Calculated properties

According to PBE0-D3(BJ) on r²SCAN+rVV10 geometries, the reaction Si-O + NH3 → Si-NH2 + H-O of one molecule with one Si-O bond in amorphous SiOCN with 11% H (modelled as Si40O40N18C10H14) (at one 1.65 Å bond picked for a low transition state and for a low product, with the attacked Si bonded to 2 O and 2 N, and the leaving O to 2 Si at an angle of 134° to the bond) (remark: barely checked against measurements; the glass is a bond-switching model; probably about 0.2 eV too low, to judge by coupled cluster on molecules) has a ΔE‡ (relative to the separated gas molecule and glass) of 0.33 eV and an ETS − E(lowest state of the molecule beside the bond) of 0.98 eV.
According to ωB97M-V//r²SCAN+rVV10, the reaction O-[C3H9Si]* + Ru(EtCp)2 → O-Ru(EtCp)* + [C3H9Si]EtCp (Ru(EtCp)2 = bis(ethylcyclopentadienyl)ruthenium) at a full inhibitor layer of (dimethylamino)trimethylsilane (bound by SiMe3(NMe2) + H* → SiC3H9* + C2H7N; 2.5 per nm²) on OH-terminated α-cristobalite SiO2(101) (single silanols, 4.9 OH/nm²) (1.63 nm² cell) (remark: not checked against measurements; from a constrained structure, not a true saddle) has an apparent activation energy relative to the separated reactants of 4.52 eV and an energy barrier with respect to the adsorbed state of 5.25 eV.
At the optB88-vdW//r²SCAN+rVV10 level, the reaction O-[C4H12NSi]* + Hf(NMe2)4 → O-Hf(NMe2)3* + [C4H12NSi]NMe2 (Hf(NMe2)4 = tetrakis(dimethylamido)hafnium) at a full inhibitor layer of bis(dimethylamino)dimethylsilane (bound by SiMe2(NMe2)2 + H* → SiC4H12N* + C2H7N; 1.4 per nm²) on Cu2O(100) model of the Cu native oxide, with 5.6 bridging OH sites per nm² (1.43 nm² cell) (remark: not checked against measurements; a higher saddle may lie on the way; an unconfirmed saddle; other bonds change too) shows an apparent activation energy relative to the separated reactants of 0.57 eV and an energy barrier with respect to the adsorbed state of 1.70 eV.
At the optB88-vdW//r²SCAN+rVV10 level, the reaction [CHO2]* + Ru(tmm)(CO)3 → [CHO2]Ru(tmm)(CO)2* + CO (Ru(tmm)(CO)3 = tricarbonyl(trimethylenemethane)ruthenium) at a full inhibitor layer of HCOOH (bound by HCOOH → CHO2* + ½ H2; 5.6 per nm²) on bare (100) face of TiN (1.78 nm² cell) (remark: not checked against measurements; from a constrained structure, not a true saddle) shows an apparent activation energy relative to the separated reactants of 1.67 eV and an energy barrier with respect to the adsorbed state of 2.33 eV.
At the r²SCAN+rVV10 level, the reaction Hf(NMe2)4 → Hf(NMe2)3* + NMe2* (Hf(NMe2)4 = tetrakis(dimethylamido)hafnium) at a full inhibitor layer of diethyl sulfide (bound by Et2S → C2H5S* + C2H5*; 2.5 per nm²), less one molecule per cell, on clean Ru(0001) surface (1.57 nm² cell) (remark: not checked against measurements; the inhibitors move aside, over an unknown barrier; the top may be a constrained point on the way into the layer) shows an apparent activation energy relative to the separated reactants of -0.83 eV, an energy barrier with respect to the adsorbed state of 0.44 eV and an inhibitor-induced shift in transition-state energy (inhibited minus uninhibited surface, each at its best site) of 2.36 eV.
At the r²SCAN+rVV10 level, the reaction RuO4 → RuO4* (between the inhibitors) at a full inhibitor layer of 1,2,4-triazole (bound by triazole → C2H2N3* + ½ H2; 5.4 per nm²) on clean Cu(111) surface (1.48 nm² cell) (remark: not checked against measurements; the inhibitors move aside, over an unknown barrier; the top may be a constrained point on the way into the layer) shows an apparent activation energy relative to the separated reactants of -0.27 eV and an energy barrier with respect to the adsorbed state of 0.21 eV.
According to rev-vdW-DF2 on r²SCAN+rVV10 geometries, the reaction Al-O + CH3OH → Al-OCH3 + H-O of one molecule with one Al-O bond in Al2O3 (amorphous) (lowest found in a search over such bonds) (remark: barely checked against measurements; a learned potential made the glass; probably about 0.2 eV too low, to judge by coupled cluster on molecules; the search is unsure in glasses with a metal; the molecule may have easier ways to react; the attacked bond doesn't fully break; a higher saddle may lie on the way) has a ΔE‡ (relative to the separated gas molecule and glass) of 1.40 eV.
According to r²SCAN on r²SCAN+rVV10 geometries, the reaction Zr-O + H2 → Zr-H + H-O of one molecule with one Zr-O bond in amorphous ZrO2 (at one 2.16 Å bond picked for a low product, with the attacked Zr bonded to 6 O, and the leaving O to 3 Zr at angles of 101° and 102° to the bond) (remark: barely checked against measurements; a learned potential made the glass; other bonds change too; probably about 0.2 eV too low, to judge by coupled cluster on molecules; the search is unsure in glasses with a metal; the attacked bond doesn't fully break; includes a lasting rearrangement of the glass) has a ΔE‡ (relative to the separated gas molecule and glass) of 1.30 eV.